Computed values

initially bare Al(100), after adsorbing 12.6 F per nm², removal of one surface atom as AlF(g), 1.27 nm² cell by r2SCAN+rVV10 (remark: not checked against measurements; a rebuilt layer, which a real surface needn't reach; an upper bound) → removal energy (at the easiest site found, with any ligands taken from the surface) 3.46 eV